DFT results

Compound	Symmetry	System	Theory	Remark	Highest zone-center phonon frequency [cm-1]
Al₂In₃P₄Sb	R3m	ε_biax = +4.5% in the (0001) plane, all other strains zero	PET-OMAD-S (machine-learned potential)	without LO-TO splitting	406